Computed values

bare monoclinic HfO2(001), surface Hf atom (bonded to 5 O, and to P of the adsorbate; 0.9 Å below the adsorbate-free surface's top heavy atom) beside intact adsorbed PH3, coverage 0.95 per nm² by PBEsol ΔSCF on r2SCAN+rVV10 geometries (remark: its lab check passed, but had no case like this; the surface is metastable, as it has a lower form; less sure for a transition metal in a compound) → binding energy offset of the hafnium 4f7/2 photoemission peak from the substrate's own peak -0.03 eV
amorphous Al2O3 with 7.2 OH per nm², Hf atom (bonded to 4 O, and to 3 O of the surface) of intact adsorbed Hf(OEt)4, coverage 0.45 per nm² by r2SCAN ΔSCF on r2SCAN+rVV10 geometries (remark: not checked against measurements; one small patch, and a learned potential made the glass; the surface is metastable, as it has a lower form; a bond of the surface opens; less sure for a transition metal in a compound) → core-level Hf 4f7/2 binding-energy shift (relative to Hf bonded to 4 O in gaseous Hf(OEt)4) -0.36 eV, initial-state part of the Hf 4f7/2 shift (relative to Hf bonded to 4 O in gaseous Hf(OEt)4) 0.49 eV, final-state (screening) part of the Hf 4f7/2 shift (relative to Hf bonded to 4 O in gaseous Hf(OEt)4) -0.85 eV
diamond(111), with one H on each top C atom, Hf atom (in Cl3Hf; bonded to 3 Cl, and to C of the surface) of the adsorbed product of the step C-H* + HfCl4 → C-HfCl3* + HCl, coverage 1.14 per nm² by HSE06 ΔSCF on r2SCAN+rVV10 geometries (remark: not checked against measurements; the product may have lower forms; less sure, as electrons probably drifted into a level that the hole pulls down; less sure for a transition metal in a compound) → Hf 4f7/2 core-level shift with respect to Hf bound to 4 Cl atoms in gaseous HfCl₄ -2.71 eV
Cl-terminated Si(100)-(2×1) (one Cl per dimer atom), Hf atom (in C13H17HfO; bonded to O and 10 C, and to Cl of the surface) of reacted Hf(MeCp)2Me(OMe) (split into C13H17ClHfO (with Cl from the slab, with no bond to the surface) and CH3 (on Si)), 0.42 nm⁻² coverage by r2SCAN ΔSCF on r2SCAN+rVV10 geometries (remark: not checked against measurements; other products may be lower; less sure for a transition metal in a compound) → core-level Hf 4f7/2 binding-energy shift (relative to Hf bonded to O and 11 C in gaseous Hf(MeCp)2Me(OMe)) 0.17 eV, initial-state part of the Hf 4f7/2 shift (relative to Hf bonded to O and 11 C in gaseous Hf(MeCp)2Me(OMe)) 1.02 eV, final-state (screening) part of the Hf 4f7/2 shift (relative to Hf bonded to O and 11 C in gaseous Hf(MeCp)2Me(OMe)) -0.85 eV
bare β-Ga2O3(010), Hf atom (in Cl3Hf; bonded to 3 Cl, and to 3 O of the surface) of reacted HfCl4 (split into Cl3Hf (on Ga and O) and Cl (on Ga)), coverage 0.73 per nm² by HSE06 ΔSCF on r2SCAN+rVV10 geometries (remark: not checked against measurements; the surface is metastable, as it has a lower form; other products may be lower; less sure for a transition metal in a compound) → Hf 4f7/2 core-level shift with respect to Hf bound to 4 Cl atoms in gaseous HfCl₄ -2.02 eV
OH-terminated m-ZrO₂(-111) (4.5 bridging OH nm⁻²), Hf atom (bonded to 4 I, and to 2 O of the surface) of intact adsorbed HfI4, 0.75 nm⁻² coverage by r2SCAN ΔSCF on r2SCAN+rVV10 geometries (remark: not checked against measurements; a bond of the surface opens; less sure for a transition metal in a compound) → Hf 4f7/2 core-level shift with respect to Hf bound to 4 I atoms in gaseous HfI₄ -1.97 eV, initial-state contribution to the Hf 4f7/2 core-level shift relative to Hf bonded to 4 I in gas-phase HfI₄ -1.14 eV, core-hole screening part of the Hf 4f7/2 CLS relative to Hf coordinated to 4 I in an isolated HfI₄ molecule -0.83 eV
clean Ge(100)-p(2×2) with buckled dimers, Hf atom (in C6H18HfN3; bonded to 2 N and 2 H, and to 2 Ge of the surface) of the adsorbed product of the step Hf(NMe2)3* → Hf(NMe2)2* + NMe2* (earlier: Hf(NMe2)4 dissociates at its bond to NMe2), 0.78 nm⁻² coverage by PBEsol ΔSCF on r2SCAN+rVV10 geometries (remark: not checked against measurements; the product may have lower forms; less sure, as electrons probably drifted into a level that the hole pulls down; less sure for a transition metal in a compound) → ΔBE(Hf 4f7/2) vs. Hf bound to 4 N in Hf(NMe2)4(g) 0.58 eV
clean Mo(110) surface, Hf atom (in C14H20HfO; bonded to O, H and 7 C, and to Mo of the surface) of reacted Hf(MeCp)2Me(OMe) (rearranged), 0.65 nm⁻² coverage by PBEsol ΔSCF on r2SCAN+rVV10 geometries (remark: not checked against measurements; other products may be lower; less sure for a transition metal in a compound) → core-level Hf 4f7/2 binding-energy shift (relative to Hf bonded to O and 11 C in gaseous Hf(MeCp)2Me(OMe), after adding the adsorbate-free surface's work function) -0.73 eV
amorphous InGaZnO₄ bearing 6.9 OH groups per square nanometer, Hf atom (bonded to 4 N, and to O of the surface) of intact adsorbed Hf(NEtMe)4, 0.43 nm⁻² coverage by PBEsol ΔSCF on r2SCAN+rVV10 geometries (remark: not checked against measurements; one small patch, and a learned potential made the glass; the surface is metastable, as it has a lower form; at best metastable, as a reacted form is lower; less sure for a transition metal in a compound) → Hf 4f7/2 core-level shift (CLS) referenced to Hf coordinated by 4 N in the free Hf(NEtMe)4 molecule -0.01 eV